nonpolar orthorhombic Pbcn polymorph of HfO$_{2}$ at cation fractions of 6.25% La and 6.25% Nb, on a (001) polar-phase template at -2% epitaxial strain, in its own energetically favored orientation, one Hf$_{28}$La$_{2}$Nb$_{2}$O$_{64}$ quasirandom configuration by HSE06 on r²SCAN+rVV10 geometries (remark: not checked against measurements) -> calculated band gap (counting any defect levels) 5.02 eV
wurtzite-structure AlN containing 4.17 at.% strontium and 4.17 at.% germanium relative to total cations, zero external stress, single Al$_{44}$Sr$_{2}$Ge$_{2}$N$_{48}$ SQS cell, concerted ferroelectric switching via layered hexagonal geometry by HSE06 on r²SCAN+rVV10 geometries -> calculated band gap (at the transition state) 3.63 eV
polar orthorhombic (Pca21) ZrO$_{2}$ with Ga on 3.12% of the cation sites and V on 3.12% of the cation sites, zero stress, single Zr$_{30}$GaVO$_{64}$ SQS, lowest-energy unconstrained switching path found, 32 f.u. reversed by HSE06 on r²SCAN+rVV10 geometries -> calculated band gap (at the transition state) 3.60 eV
(110)-stacked superlattice of MgO and ZnO, both in the sodium chloride structure, 2 and 2 cation planes in turn, stress-free, space group Pmmn by LDA (remark: not checked against measurements) -> calculated band gap 2.70 eV
lanthanum- and chlorine-doped TiO$_{2}$ anatase (1 La in place of titanium and 1 Cl in place of oxygen in 16 formula units), energetically preferred among sampled configurations, mechanically free, P1 structure by DD-PBE0 on r²SCAN+rVV10 geometries (remark: not checked against measurements) -> calculated band gap 3.77 eV
wurtzite-type GaN with chromium substituted on 25% of the cation sites, zero external stress, single Ga$_{36}$Cr$_{12}$N$_{48}$ SQS cell, concerted ferroelectric switching via layered hexagonal geometry by HSE06 on r²SCAN+rVV10 geometries (remark: a structure has almost no gap, so the k-mesh may be too coarse; an electronic state is unsure) -> calculated band gap (at the transition state) 1.53 eV
polar orthorhombic Pca21 phase of ZrO$_{2}$ with selenium on 1.56% of the anion sites, Zr$_{32}$O$_{63}$Se supercell, zero stress by LDA (remark: not checked against measurements) -> calculated band gap (counting any defect levels) 2.73 eV
TiO$_{2}$ (anatase, 16 f.u.) with Ti partially replaced by 1 In and 1 P, configuration: lowest-energy found, stress: none, space group: Pm by DD-PBE0 on r²SCAN+rVV10 geometries (remark: not checked against measurements) -> calculated band gap 3.60 eV
monoclinic (P21/c) ZrO2 with Sr on 3.12% of the cation sites, compensating vacancies on 1.56% of the O sites and uncompensated vacancies on 3.12% of the O sites, stress-free, one quasi-random Zr31SrO61 cell by HSE (remark: not checked against measurements) -> calculated band gap (counting any defect levels) 1.58 eV
AbBcA BaCcB-stacked bilayer In$_{2}$S$_{3}$ (α-In$_{2}$Se$_{3}$ structure) with the tetrahedral sides facing outward, under 8 GPa of vertical compressive stress, atomic planes lettered upward, capitals mark anions by optB86b-vdW (remark: not checked against measurements; a layer's own planes slip at some shifts, so it may keep its form only by symmetry) -> calculated band gap 0.43 eV
zincblende Al$_{0.67}$Sc$_{0.33}$N with 2.08% of the anion sites occupied by P, no applied stress, one SQS realization with cell contents Al$_{32}$Sc$_{16}$PN$_{47}$ by r²SCAN (remark: the same calculation in HSE06 missed its lab check) -> calculated band gap (counting any defect levels) 2.74 eV
AlN, layered hexagonal, buckling suppressed by constraint, cation-site dopants Ca (8.33%) and Ti (8.33%), +2% biaxial strain relative to the wurtzite phase's (0001) plane, one Al$_{40}$Ca$_{4}$Ti$_{4}$N$_{48}$ SQS cell by HSE06 on r²SCAN+rVV10 geometries (remark: this method missed its lab check) -> calculated band gap (counting any defect levels) 2.16 eV
NaCl-type MgO supercell (16 f.u.) with 2 Sc substituting for Mg and 2 N substituting for O, lowest arrangement found, stress-free, space group Fmmm by GGA-PBEsol (remark: not checked against measurements) -> calculated band gap 3.85 eV
monoclinic P21/c Hf$_{0.25}$Zr$_{0.75}$O$_{2}$ doped with 3.12% Ge on the cation sites, no applied stress, one SQS realization with cell contents Zr$_{24}$Hf$_{7}$GeO$_{64}$ by HSE06 on r²SCAN+rVV10 geometries (remark: not checked against measurements) -> calculated band gap (counting any defect levels) 5.18 eV
antipolar Pbca phase of HfO$_{2}$ with Pr substituted on 12.5% of the cation sites and 3.12% of the O sites vacant for charge compensation, no applied stress, one SQS realization with cell contents Hf$_{28}$Pr$_{4}$O$_{62}$ by HSE06 on r²SCAN+rVV10 geometries (remark: not checked against measurements; 4f levels left out) -> calculated band gap (counting any defect levels) 5.61 eV
HfO$_{2}$:Sn (Pca2₁, Sn on 6.25% of cation sites), (001) layer under equibiaxial strain of +2%, one Hf$_{30}$Sn$_{2}$O$_{64}$ special quasi-random cell, domain-wall-free switching with interchange of spacer and polar sublayers by HSE06 on r²SCAN+rVV10 geometries -> calculated band gap (at the transition state) 5.76 eV
(Li, Al)-codoped ZnO in the rocksalt structure (16.7% and 16.7% of cation sites, respectively), no applied stress, one SQS realization with cell contents Zn$_{32}$Li$_{8}$Al$_{8}$O$_{48}$ by HSE06 on r²SCAN+rVV10 geometries (remark: this method missed its lab check) -> calculated band gap (counting any defect levels) 3.50 eV
nonpolar orthorhombic Pbcn polymorph of HfO$_{2}$ at cation fractions of 6.25% Mg and 12.5% Ta, no applied stress, one SQS realization with cell contents Hf$_{26}$Ta$_{4}$Mg$_{2}$O$_{64}$ by HSE06 on r²SCAN+rVV10 geometries (remark: not checked against measurements) -> calculated band gap (counting any defect levels) 5.49 eV
ferroelectric Pca21-phase Hf$_{0.5}$Zr$_{0.5}$O$_{2}$ with uncompensated V_O (1.56% of O sites), (001) layer under equibiaxial strain of 0%, one Hf$_{16}$Zr$_{16}$O$_{63}$ special quasi-random cell, domain-wall-free switching with interchange of spacer and polar sublayers by HSE06 on r²SCAN+rVV10 geometries -> calculated band gap (at the transition state) 2.33 eV
cation-deficient rocksalt Zn$_{0.67}$Mg$_{0.33}$O with 8.33% In and 4.17% compensating vacancies on the cation sublattice, no applied stress, one SQS realization with cell contents Zn$_{26}$Mg$_{16}$In$_{4}$O$_{48}$ by r²SCAN (remark: the same calculation in HSE06 missed its lab check) -> calculated band gap (counting any defect levels) 2.10 eV
perovskite BaTiO$_{3}$:Ca,Zr (6 Ca_Ba + 6 Zr_Ti per 8 f.u.), single special quasi-random cell, stress-free bulk, Cc by HSE06 on r²SCAN+rVV10 geometries (remark: not checked against measurements) -> calculated band gap 4.81 eV
bilayer of GaSe-type GaInSe2 (Se-Ga-In-Se from the bottom) in AbbA BccB stacking, stacking sequence read from the bottom up, capital letters denote anions by HSE06 on r²SCAN+rVV10 geometries (remark: not checked against measurements) -> calculated band gap 1.85 eV
a bilayer of PtSSe (S-Pt-Se from the bottom) on GaS in AbbA CbA stacking, sites lettered from the bottom, anions in capitals, strained to a common lattice by HSE06 on r²SCAN+rVV10 geometries (remark: not checked against measurements) -> calculated band gap 1.87 eV
monoclinic (P21/c) Hf0.5Zr0.5O2 with Se on 1.56% of the anion sites, stress-free, one quasi-random Hf16Zr16O63Se cell by HSE (remark: not checked against measurements) -> calculated band gap (counting any defect levels) 4.06 eV